| Compound | Space group | Case | Functional | Result |
|---|---|---|---|---|
| RbLiWO4 | I-4 | uniaxial strain ε = -2.4% along [001] | r²SCAN | min. optical phonon freq. at Γ (imag. as negative) 79.14 cm-1 |
| Ti4Fe | I4/m | -0.8% equibiaxial strain in (001) | MACE-MPA-0 (machine-learned potential) | min. optical phonon freq. at Γ (imag. as negative) 83.10 cm-1 |
| Pd3In | Pm-3m | uniaxial strain ε = +1.6% along [110] | r²SCAN | min. optical phonon freq. at Γ (imag. as negative) 110.6 cm-1 |
| Ca4Po3Te | Pm-3m | +1.2% equibiaxial strain in (001) | r²SCAN | min. optical phonon freq. at Γ (imag. as negative) 42.86 cm-1; average electronic part of the relative permittivity 6.494; isotropically averaged refractive index n(λ → ∞) 2.548 |
| Ti2Ta2Ru | I4/mmm | - | PET-OMat-S (machine-learned potential) | min. optical phonon freq. at Γ (imag. as negative) 88.79 cm-1 |
| ScZr3Ga2 | P-4m2 | - | MACE-MPA-0 (machine-learned potential) | min. optical phonon freq. at Γ (imag. as negative) 68.93 cm-1 |
| PbSe2 (lead diselenide) | I4/mcm | +1.5% equibiaxial strain in (001) | GGA-PBEsol | min. optical phonon freq. at Γ (imag. as negative) -45.48 cm-1 |
| Sr4Zn | Pm-3m | - | GGA-PBEsol | min. optical phonon freq. at Γ (imag. as negative) 35.61 cm-1; EPC constant λ 0.589; electron mean free path λ (300 K) 5.944 nm |
| BeCu2SnSe4 | I-42m | with the lattice vectors of BeCu2SnS4 | PET-OMat-S (machine-learned potential) | min. optical phonon freq. at Γ (imag. as negative) -43.97 cm-1 |
| In5Ga2P3As4 | R3m | - | GGA-PBEsol | min. optical phonon freq. at Γ (imag. as negative) 27.19 cm-1; κ_l,avg (300 K) 12.92 W/mK; lattice thermal conductivity perpendicular to the c axis at 300 K 13.83 W/mK; phonon thermal conductivity along the c-axis at 300 K 11.08 W/mK; orientation-averaged phonon thermal conductivity at 300 K for isotopically pure material 12.97 W/mK |
| Mn2CoSn | F-43m | uniaxial strain ε = -2.4% along [111] | r²SCAN | min. optical phonon freq. at Γ (imag. as negative) 138.8 cm-1 |
| Ga2Al3O8 | C2/m | - | HSE | min. optical phonon freq. at Γ (imag. as negative) 150.7 cm-1 |